Task: estimate the DFT (r2SCAN) result for tin substituting for titanium in cubic strontium titanate (remark: this charge state isn't settled).
Answer: shortest Sn–O bond length, q = 0 2.01 Å and off-center displacement of Sn (charge state 0) 0.00 Å

Q: What does optB88-vdW//rev-vdW-DF2 give for an adlayer of Cp on Mo/N-terminated β-Mo2N(001) (1.08 nm² cell) (remark: not checked against measurements; a forced packing, past saturation; the program warned about an electronic state)?
A: The E_f per adsorbate at 5.6 nm⁻² (average, referenced to CH4(g) and H2(g)) is 5.34 eV.

Task: estimate the rev-vdW-DF2 result for atomic Al adsorbed on Ru(10-11).
Answer: shortest Al-Ru distance (adsorbate Al, surface Ru) 2.50 Å

Task: estimate the ωB97M-V/C-PCM//B3LYP-D4 result for hydrolytic cleavage of the germanium–silicon bond of the SiGe model compound GeHF2-SiH3 by H2O in an aqueous medium (3 further explicit waters, in pure water, associative path) (remark: this method missed its lab check; the change with temperature is unreliable; ωB97M-V's barriers for Ge and SiGe are far above those from measured etch rates).
Answer: log10 k (Eyring, per bond, k in s⁻¹, 80 °C, pure water) -14.6 and log10 k (Eyring, per bond, k in s⁻¹, 160 °C, pure water) -10.9

Task: estimate the hybrid DFT (HSE06) result for a Ge dangling bond (backed by three Ge) near the interface of GeO2 on Ge(001) (0.9 Å into the Ge from interface 1, total charge 0, reaction: Ge-H + H2O → Ge-OH + H2) (remark: one path at one site in one model; not checked against measurements).
Answer: forward barrier height 1.78 eV

Task: estimate the ωB97M-V//ωB97X-D3(BJ) result for the gas-phase dissociation GeEtCl2⁺ → GeCl2⁺ + C2H5 (remark: not checked against measurements).
Answer: dissociation energy at 0 K 3.72 eV

Q: What does ωB97M-V/C-PCM//B3LYP-D4 give for the aqueous cleavage of the Si-Si bond of SiH2(SiH3)-SiH3 (a cluster model of silicon) by water (helped by NH3) (3 further explicit waters, etchant at 1 mol/L, associative path) (remark: this method missed its lab check; the change with temperature is unreliable)?
A: The per-bond log10 TST rate (rate in s⁻¹) for 1 M etchant at T = 80 °C is -2.0.

Q: What does DFT (r2SCAN) give for the Si_Sc substitutional defect at the Al3Sc(111)/Ru(0001) coincidence-lattice interface (one solute atom per 0.87 nm², matched at 3:13 surface cells, rotated by 16.1°, Ru strained by 2.7% and 2.7%) (remark: this method missed its lab check; an idealized interface, with no sites tried inside the Ru; the conductor would break within itself first)?
A: The solute-induced change in the work of separation per solute atom in the Rice-Wang model, solute on the Al3Sc side after fracture (negative = embrittling) is 0.93 eV and the change in work of separation per unit area, solute on the Al3Sc fracture surface is 0.17 J m⁻².

Q: What does ωB97M-V/C-PCM//B3LYP-D4 give for H3O⁺-assisted hydrolysis of Si(OH)2F–OSiH3 (a cluster mimicking SiO2) at the Si–O bond in water (2 further explicit waters, etchant at 1 mol/L, associative path) (remark: this method missed its lab check; the change with temperature is unreliable; probably too high, as the hydronium must stay beside the bond)?
A: The per-bond log10 TST rate (rate in s⁻¹) for 1 M etchant at T = 80 °C is -1.0 and the per-bond log10 TST rate (rate in s⁻¹) for 1 M etchant at T = 160 °C is -0.2.

Q: What does ωB97M-V//ωB97X-D3(BJ) give for gaseous TaCl4 (name: tantalum tetrachloride) (remark: a ground state's spin is unsure)?
A: The anion relaxation energy (E_relaxed − E_neutral geometry) is -0.29 eV.

Task: estimate the one-shot HSE06 on r2SCAN+rVV10 orbitals and geometries result for a free-standing (010) slab of monoclinic (P21/c) ZrO2 with 6 cation layers (with 2 × (O added as a peroxide) on each face per 27 Å² cell) (remark: not checked against measurements).
Answer: surface energy σ (mean of both faces, relative to the crystal and free O2 at 0 K) 1.55 J m⁻², energy with respect to the bulk monoclinic (P21/c) phase and isolated O2 at 0 K 431.7 meV per cation, peroxide formation energy per added O, referenced to the clean slab and O2 (negative = exothermic) 0.212 eV and ionisation energy change ΔIE from the bare film (bulk band-edge reference, two-face average) 0.13 eV

Task: estimate the ωB97M-V/SMD//B3LYP-D4 result for the cleavage of the Si–N bond by aqueous F⁻ in the Si(NH2)3-NHSi(CH3)3 cluster model of SiCN (3 further explicit waters, etchant at 1 mol/L, associative path) (remark: this method missed its lab check; ωB97M-V's Si-N barriers are far below those from measured etch rates).
Answer: gas-phase electronic contribution to the activation free energy at 25 °C 63.8 kJ/mol, solvation part of ΔG_act (continuum model, T = 25 °C) -57.6 kJ/mol, zero-point energy contribution to the Gibbs free energy of activation at 25 °C 13.3 kJ/mol, thermal enthalpy term ΔH‡_therm of the Gibbs energy of activation at 25 °C -5.7 kJ/mol and entropic contribution (−TΔS‡) to the Gibbs free energy of activation at 25 °C 66.9 kJ/mol

Q: What does PBE0-D3(BJ)//ωB97X-D3(BJ) give for the gas-phase dissociative ionization e⁻ + ZrCp(NH2) → ZrCp⁺ + NH2 + 2 e⁻ (remark: not checked against measurements)?
A: The reaction threshold energy from thermochemistry at 0 K is 9.70 eV.

Q: What does r2SCAN on r2SCAN+rVV10 geometries give for a Cl atom (bonded to Al of the surface) of adsorbed atomic Cl on bare Al(111) (coverage 0.91 per nm²)?
A: The ground-state Bader charge of Cl is -0.83 e, the q_Bader(Cl) with the core hole (hole charge included) is -0.10 e and the ΔN_Bader of the adsorbate (core-hole state minus ground state, overestimates charge transfer) is 0.27.

Task: estimate the DLPNO-CCSD(T)/CBS//B3LYP-D4 plus ωB97M-V/SMD solvation result for Si–H bond cleavage in Si(SiH3)3-H (Si cluster model) by H2O in aqueous solution (3 further explicit waters, in pure water, associative path) (remark: this method missed its lab check; the change with temperature is unreliable).
Answer: log10 k (Eyring, per bond, k in s⁻¹, 80 °C, pure water) -12.3 and log10 k (Eyring, per bond, k in s⁻¹, 160 °C, pure water) -9.2

Q: What does transition-state theory on HSE06-D3(BJ)//r2SCAN+rVV10 give for H2 adsorbed on a full inhibitor layer of pivalic acid (bound by tBuCOOH + OH* → C5H9O2* + H2O; 0.7 per nm²) on model SiOCH: methylated a-SiO2, 2.8 Si-CH3 nm⁻², 1.4 OH nm⁻² (1.45 nm² cell) (remark: r2SCAN+rVV10 missed its lab check on layers' densities and losses; one patch of a glass that a learned potential made; the slab may have a lower form)?
A: The Arrhenius activation energy for molecular desorption (250 °C) is 0.02 eV, the log10 k_des (k_des in s⁻¹) for desorption of the intact molecule at 150 °C is 11.7, the log10 k_des (k_des in s⁻¹) for desorption of the intact molecule at 250 °C is 11.7, the log10 k_des (k_des in s⁻¹) for desorption of the intact molecule at 350 °C is 11.8 and the log10 k_des (k_des in s⁻¹) for desorption of the intact molecule at 450 °C is 11.8.

Task: estimate the DFT (r2SCAN) result for interstitial F in a stack of monoclinic HfO2(010) between TiN(001) electrodes (2.0 Å from the electrode's outer plane at interface 1, 9.4×10¹³ per cm²) (remark: one site in one model; the defect moves or rebonds away from this site; includes another atom's leaving its site; includes a wider rearrangement of the stack; only its sign was checked against measurements).
Answer: ΔΦB,n (> 0 when the effective work function increases) 0.34 eV

Task: estimate the r2SCAN+rVV10 result for a loss peak (mostly the O-H stretch of hydrogen-bonded OH bonded to two Hf) in the infrared difference spectrum (after less before, reacting groups only, field normal to the surface, 20 cm-1 line width) of the step O-H* + SiMe3(NMe2) → O-SiMe3* + HNMe2 on hydroxylated (001) surface of monoclinic HfO2 with 7.6 bridging OH groups per nm² (1.1 nm² cell) (remark: such values missed their lab check in r2SCAN+rVV10; the product may have lower forms).
Answer: harmonic wavenumber 3442 cm^-1

Task: estimate the r2SCAN ΔSCF on HSE06 geometries result for an O atom (bonded to 3 Ga at 1.84 to 1.93 Å; 5.5 Å into the β-Ga2O3 from the interface) in a stack of non-crystalline SiO2 on the (010) plane of beta-phase Ga2O3 (remark: atoms' shifts narrowly missed their lab check; one small model of the interface).
Answer: O 1s XPS chemical shift from the mean line in the interior of the β-Ga2O3 layer -0.23 eV

Q: What does r2SCAN + spin-orbit coupling + Boltzmann transport with a constant mean free path give for tetratin triphosphide (Sn4P3) (space group R-3m) (r2SCAN structure) (remark: not checked against measurements)?
A: The three-axis average of the transverse orbital MR at a field-mean free path product of 100 T nm is 4.5 %, the three-axis average of the transverse orbital MR at a field-mean free path product of 1000 T nm is 87 %, the three-axis-averaged longitudinal orbital magnetoresistance at Bλ = 100 T·nm is 2.2 % and the three-axis-averaged longitudinal orbital magnetoresistance at Bλ = 1000 T·nm is 42 %.

Task: estimate the r2SCAN + spin-orbit coupling result for OsSi2 (space group C2/m) (r2SCAN structure, axes b < c < a) (remark: it has a gap, or nearly one, in some functional, so may be no metal).
Answer: ρ·λ (constant-MFP model, with ρ taken as 3/Tr σ) 148 ×10⁻¹⁶ Ω m²

Task: estimate the r2SCAN with a full core hole result for an O atom (neighbours Zn at 1.93 Å (which has 4 O), Zn at 1.95 Å (4 O), Zn at 1.99 Å (4 O), Zn at 2.03 Å (3 O); 2.96 Å from the defect) at an O vacancy (charge 0; the missing O was bonded to 1 In, 1 Ga and 1 Zn; nearest metals In at 1.1 Å, Zn at 1.8 Å, Ga at 2.9 Å, Zn at 3.1 Å and Zn at 3.3 Å) in amorphous In-Ga-Zn oxide (In:Ga:Zn = 1:1:4) (remark: such values missed their lab check; a learned potential made the glass).
Answer: defect-induced shift of the same atom's O K-edge onset -0.34 eV and E_centroid(with defect) − E_centroid(without defect) for the same atom's O K-edge absorption -0.03 eV

Task: estimate the PBEsol + Landauer transport result for the Σ3 CSL asymmetric tilt boundary in bcc Mo (GB planes (11 11 -4) and (1 1 16), rotation axis [1-10]) (remark: the same calculation in r2SCAN missed its lab check).
Answer: resistance-area product 0.883 fΩ m², average probability that an electron coming from the (11 11 -4) grain is reflected 51.5 %, average probability that an electron coming from the (1 1 16) grain is reflected 53.4 % and ballistic Landauer conductance per unit area 0.5941 ×10¹⁵ S/m²

Task: estimate the RPBE//r2SCAN+rVV10 result for the etch step (*O)2(*SiCl)SiCl + HCl(g) → (*O)(*SiCl)SiCl2 + *OH (HCl breaking the Si-O back bond; O inserted in two of its back bonds) on Si(100)-(2×1), with one Cl on each dimer atom (1.18 nm² cell) (remark: not checked against measurements).
Answer: energy of adsorption before reaction (negative = favourable) 0.06 eV and product energy relative to the separated reactants 0.97 eV